compound	symmetry	case	functional	remark	result
Ga2IrBa	P63/mmc	(10-10) surface plane, 3.7 Å slab	vdW-DF-cx	-	E_vac − E_F 2.92 eV
ordered Hf1.5Zr0.5CN	R3m	substitutional O impurity at the C site (next to 3 Hf and 3 Zr), sublattice concentration 1/8	r²SCAN+D3(BJ)	-	substitutional energy -2.97 eV
AlLa	Cmcm	substitutional Cd impurity at the Al site (10-fold site), sublattice concentration 1/16	HISS	-	density of states within about 0.4 eV of the Fermi energy 0.435 states/eV per atom
Hf5NbRu4	P4/mmm	-	PET-OMAD-S (machine-learned potential)	without LO-TO splitting	top zone-centre optical mode 217 cm⁻¹
SrCaIr4In4	Cmmm	-	r²SCAN	-	spectral reflectance at 589 nm 56.79 %; real part of the complex refractive index at 589 nm 2.835; optical constant k at λ = 589 nm 3.397; real part of the complex refractive index at 193 nm 1.426; optical constant k at λ = 193 nm 1.717
PdLa2BaO5	P4/mbm	substitutional In impurity at the Pd site, sublattice concentration 1/4	GW (G0W0@r²SCAN)	-	theoretical occupied-unoccupied gap 1.393 eV
Ba3Zn2Ge4	C2/m	-	PET-OMat-S (machine-learned potential)	without LO-TO splitting	top zone-centre optical mode 210 cm⁻¹
ZnCaGe	P-6m2	-	PBEsol	without LO-TO splitting	top zone-centre optical mode 243 cm⁻¹
AlMo6Ti	C2/m	neutral O at an interstitial site, 24 atoms per supercell	r²SCAN	-	density of states within about 0.4 eV of the Fermi energy 0.613 states/eV per atom
PbSnS2	R3m	Ge substituting for Sn, 1 in 7	r²SCAN+rVV10	-	substitutional energy 0.53 eV
Ca2Pt3Cu	R-3m	neutral Cu-on-Ca antisite, 24-atom cell	PBEsol	-	density of states within about 0.4 eV of the Fermi energy 0.479 states/eV per atom
YLa4Se5	I4/m	(001) surface plane, 11.9 Å slab	HSE06	-	E_vac − E_F 2.35 eV
CrMoAs4	Cm	-	HSEsol	-	theoretical electronic band gap 0.00 eV
In4CuY5	P4/mmm	(110) surface plane, 7.4 Å slab	vdW-DF2	-	E_vac − E_F 3.87 eV
GeSb4S7	P21/m	substitutional P impurity at the S site (site 6 of 7), sublattice concentration 1/28	rVV10	doubtful: the moment doesn't fit the electron count, so bands are partly filled on this k-mesh	net magnetic moment of the simulation cell (spin only) 0.892 μB; max. atomic spin moment m_s 0.193 μB
Bi3Y4PS4	I-42m	-	LDA	doubtful: it includes the strain energy of another functional's geometry	formation enthalpy -1.43 eV/atom